DFT results

r2SCAN+rVV10 run on GaBrCl (No. 12) finished: electron effective mass m* = 0.47 mₑ
r2SCAN run on GdCuO2 (No. 166) finished: electron effective mass m* = 0.96 mₑ